DFT results

We ran DD-RSH-CAM on Sb on Ta's site in ferroelectric LiTaO3 (space group R3c) and found that its lowest charge state that is stable is -2 e.
When the gas-phase dissociation ZnCp2 → ZnCp + Cp is calculated with PBE0-D3(BJ)//ωB97X-D3(BJ) (remark: not checked against measurements), the bond dissociation energy (BDE) at 0 K is 2.44 eV.
When the reaction O-H* + HfCl4 → O-HfCl3* + HCl on amorphous MoO₃ with 4.1 OH/nm² (model of the native oxide on Mo) (lateral cell area 1.46 nm², under 10 Pa of gas) is calculated with transition-state theory on optB88-vdW//r2SCAN+rVV10 (remark: not checked against measurements; one patch of a glass that a learned potential made), the Arrhenius activation energy for desorption of the gaseous product at 250 °C is 0.51 eV and the log10(k_des/s⁻¹) of the gaseous product at 250 °C is 10.6.
We ran HSE on H_i defect in amorphous In-Ga-Zn oxide, cation ratio In:Ga:Zn = 5:1:3 (168-atom model no. 2, E_F = E_CBM, chemical potential from ½H₂) (remark: a learned potential made the glass; the activation energy is too high, to judge by measurements) and found that its E_f + E_m (lowest formation energy, long-range migration barrier), q = +1 is 0.04 eV.
We ran PBEsol ΔSCF on r2SCAN+rVV10 geometries on a C atom (in C2H5S; bonded to 3 H and C) of reacted EtSH (split into C2H5S (on Ga) and H (on N)) on clean GaN(10-10) slab (adsorption density 1.01 nm⁻²) (remark: not checked against measurements; other products may be lower) and found that its C 1s XPS chemical shift from C bound to 3 H and one C in gas-phase CH3CH2SH is -1.40 eV.
When the F-for-O substitution in amorphous In-Zn oxide with 1 In to every 1 Zn (at an O site originally bonded to Zn at 1.96 Å, In at 2.09 Å, In at 2.14 Å, Zn at 2.22 Å, Fermi level at the conduction band minimum, against ½F2 and ½O2) is calculated with HISS (remark: a learned potential made the glass; not checked against measurements; one site in one model), the E^f (q = +1) is -1.21 eV.
When a recoil event initiated on the silicon sublattice of SiC (silicon carbide) (space group P6₃mc, No. 186) (4H polytype, PKA on one of the inequivalent sites with 4 C nearest neighbors, 192-atom supercell at 0 K, recoil along [0.83 -1 0.17 -0.06], 51° from the direction to a bonded neighbor, impact parameter 0.6 Å with the C atom 3.6 Å ahead, single trajectory at a PKA energy of 51.4 eV) is calculated with r2SCAN molecular dynamics, the PKA displacement magnitude Δr(t = 36.64 fs) is 3.11 Å, the PKA displacement magnitude Δr(t = 55.07 fs) is 3.48 Å, the PKA displacement magnitude Δr(t = 82.13 fs) is 3.71 Å, the PKA displacement magnitude Δr(t = 123.72 fs) is 4.07 Å, the PKA displacement magnitude Δr(t = 185.9 fs) is 3.84 Å and the PKA displacement magnitude Δr(t = 276.83 fs) is 3.02 Å.
When Al-substituted 3C-SiC (F-43m) at a doping level of 3.0×10²¹ atoms/cm³ (6.25% of Si lattice positions) (neutral dopants in a periodic supercell, undoped r2SCAN lattice parameters, without SOC) is calculated with TASK on r2SCAN geometries (remark: not checked against measurements), the E_V(doped) − E_V(undoped) with the host cores aligned is 0.134 eV, the band-unfolding weight of the VBM state is 93 %, the atom-projected weight of Al at the valence band edge E_V is 2.8 %, the conduction-band shift ΔE_c relative to the undoped crystal, aligned at the host cores is 0.140 eV, the unfolded weight at the conduction band edge E_c is 99 % and the Al-projected weight of the conduction-band edge is 3.0 %.
When the IrSi(011) surface step from NH₂* + O* to NH* + OH* (terminating layer Si, crystal axes b < a < c) is calculated with harmonic transition-state theory on RPBE//rev-vdW-DF2 (remark: a lower minimum lies just before the saddle), the common logarithm of the rate constant of the forward reaction in s⁻¹ per site, at 200 °C and unit coverages is 10.9, the common logarithm of the rate constant of the forward reaction in s⁻¹ per site, at 300 °C and unit coverages is 11.0 and the common logarithm of the rate constant of the forward reaction in s⁻¹ per site, at 400 °C and unit coverages is 11.1.
When interstitial carbon just below the iridium (111) surface (C coverage of 1.7 atoms/nm², most favorable site at most 2.15 Å beneath the surface) is calculated with BEEF-vdW on rescaled rev-vdW-DF2 geometries (remark: the same calculation in rev-vdW-DF2 missed its lab check on pure metals), the absorption energy (μ_C = E(CH₄) − 2 E(H₂), gas-phase references, exothermic negative) is 2.88 eV and the energy relative to the C adatom is 1.32 eV.
We ran transition-state theory on optB88-vdW//r2SCAN+rVV10 on the reaction O-H* + Hf(NMe2)4 → O-Hf(NMe2)3* + HNMe2 (Hf(NMe2)4 = tetrakis(dimethylamido)hafnium) on a-Ta₂O₅ with an OH site density of 4.7 sites/nm² (lateral cell area 1.27 nm², under 10 Pa of gas) (remark: not checked against measurements; an upper limit; one patch of a glass that a learned potential made; the slab has a lower form; with estimated vibrations) and found that its Arrhenius activation energy for desorption of the gaseous product at 250 °C is 0.59 eV and its log10(k_des/s⁻¹) of the gaseous product at 250 °C is 12.6.
When a single water molecule incorporated molecularly or as two hydroxyl groups in amorphous indium gallium zinc oxide (In:Ga:Zn = 4:2:3) (at a site beside a void where it rests at charge 0 as two hydroxyls, with O bonded to Zn at 2.12 Å, In at 2.18 Å, In at 2.21 Å, and O bonded to In at 2.19 Å, In at 2.25 Å, In at 2.43 Å, Fermi level at the conduction band minimum, against water vapour) is calculated with r²SCAN (remark: a learned potential made the glass; not checked against measurements, and a related check on crystals missed; without dispersion; one site in one model), the E^f (q = 0) is -1.28 eV.
We ran ωB97M-V//ωB97X-D3(BJ) on the gas-phase EI fragmentation Cu(C₂H₄) + e⁻ → [C₂H₄]⁺ + Cu + 2e⁻ (remark: not checked against measurements) and found that its 0 K thermochemical limit for the reaction is 10.46 eV.
When O atom occupying an interstitial site at the asymmetric Σ23 (5 -14 3)/(-5 -13 6) interface between bcc Mo grains misoriented by 40.5° (rank 63 among 86 sites, lowest MLIP energy first, solute density 0.66 nm⁻²) is calculated with RPBE (remark: not checked against measurements; it moved off that site as it relaxed), the segregation energy E_seg, referenced to the lowest-energy site in bulk Mo (negative means segregation is favorable) is -1.52 eV.
When β-MgPd₃ ((001) single crystal, in-plane transport perpendicular to [100], fully diffuse surface scattering (p = 0)) is calculated with r2SCAN + a Boltzmann size-effect model (remark: not checked against measurements; its bulk resistivity comes from a calculation that missed its lab check), the 295 K resistivity of a 5 nm-thick film is 16.5 micro-ohm cm, the 295 K resistivity of a 10 nm-thick film is 12.8 micro-ohm cm and the 295 K resistivity of a 20 nm-thick film is 10.6 micro-ohm cm.
We ran HSE06 on r2SCAN geometries on the 60 In atoms in a-InGaZnO (In:Ga:Zn = 10:1:1) (defect-free, melt-quenched sample 1) (remark: such values missed their lab check, which had only other elements; a learned potential made the glass) and found that its avg. ¹¹⁵In QCC magnitude (C_Q, all sites) is 201 MHz, its average magnitude of C_Q(¹¹⁵In) for the 30 In atoms bonded to 5 O is 210 MHz and its average magnitude of C_Q(¹¹⁵In) for the 29 In atoms bonded to 6 O is 185 MHz.